Simulation summary

Ag2MgSnS3Se (space group Cm) | LDA | heat of formation: -0.54 eV atom⁻¹